Ni3In2Bi [P-6m2] by SevenNet-0 (machine-learned potential) -> K_0 109 GPa
InGaS2 [C2/c] by DFT-PBEsol -> K_0 23 GPa
AlIr2Sn2 [P-3m1] by DFT-PBEsol -> K_0 161 GPa
La2Rh4FeNiB2 [I4/mmm] by DFT-PBEsol -> K_0 170 GPa
SrBaNI [P-3m1] by vdW-DF-cx -> K_0 48 GPa
CaTaIr [P4/nmm] by DFT-PBEsol -> K_0 89 GPa
Zr3PdZn2 [P4mm] by MACE-MPA-0 (machine-learned potential) -> K_0 104 GPa
Ca6Se3Te2S [C2/m] by MACE-MPA-0 (machine-learned potential) -> K_0 43 GPa
Co2Pt2NiAl [P4mm] by MACE-MPA-0 (machine-learned potential) -> K_0 194 GPa
Sc3Sb2S [Immm] by PET-OMAD-S (machine-learned potential) -> K_0 79 GPa
Rb2NaZnF6 [Fm-3m] by DFT-PBEsol -> K_0 43 GPa
Ca6SeTe3S2 [C2] by DFT-PBEsol -> K_0 47 GPa
Ti2Zr4B3C [C2] by DFT-PBEsol -> K_0 145 GPa
ErPtP [F-43m] by rVV10+U -> K_0 107 GPa
Ca3In2Ge [Cmmm] by PET-MAD-S 1.6 (machine-learned potential) -> K_0 39 GPa
CrAs2 (chromium diarsenide) [Pnnm] by DFT-r2SCAN (remark: not the ground state; doubtful: it relaxed to a cell whose proportions differ from the given one's by over 8%) -> K_0 86 GPa
BaSrZnSeO6 [F-43m] by MACE-MPA-0+D3(BJ) (machine-learned potential) -> K_0 132 GPa
NbVPt2 [P4/mmm] by PET-OMat-S (machine-learned potential) -> K_0 227 GPa
MgGePAs [I212121] by PET-MAD-S 1.6 (machine-learned potential) -> K_0 61 GPa
Ba2RuZnN [P4/mmm] by DFT-r2SCAN -> K_0 60 GPa
Cu2HgCl3I [P1] by PET-OMAD-S (machine-learned potential) -> K_0 21 GPa
α-cadmium(II) sulfate, at 4 GPa by DFT-PBEsol -> K_0 94 GPa
BaCaMo2O8 [I-4] by DFT-r2SCAN -> K_0 71 GPa
HgBeZn2S2Se2 [P2] by HISS -> K_0 74 GPa